First-principles data

HfVTi2N4 (Pmmm)
functional: r²SCAN+D3(BJ)-ATM
remark: doubtful: it includes the strain energy of another functional's geometry
E_f: -1.8 eV atom⁻¹

FeCoSn2Si2 (C2)
functional: DFT (r2SCAN)
E_f: 0.2 eV atom⁻¹